Compound & Space group & Functional & Cell volume per atom [Å³ per atom] \\
\hline
W$_2$TiC$_3$ & Cm & PBEsol & 10.3 \\